At the r2SCAN+rVV10 level, tetragonal (P42/nmc) ZrO2 with Ge on 6.25% of the cation sites, with the dopants filling adjacent cation planes in turn, normal to the polar phase's c axis (stress-free, Zr30Ge2O64 cell) shows a mean Bader net atomic charge on germanium of 2.49 e, a mean Bader net atomic charge on zirconium of 2.70 e and a mean Bader net atomic charge on oxygen of -1.34 e.